DFT results

We ran r²SCAN on Ti₃MoGe₈ in Pm, no. 6 and found that its mean Ti–neighbor distance (9 nearest neighbors) is 2.746 Å and its mean Mo–neighbor distance (9 nearest neighbors) is 2.664 Å. We ran LDA on a CoCuIn₃(112̄0) slab in P3m1, no. 156 (8.8-Å-thick slab) and found that its WF is 4.41 eV. We ran GGA-PBEsol on a Mg₂TaN₃(110) slab in C2/c, no. 15 (14.9-Å-thick slab) and found that its theoretical E_g is 1.81 eV. When Br_Te in Pt₂Se₃Te in P2/m, no. 10 (1 out of 4) is calculated with rVV10, the ΔE_sub is 0.12 eV.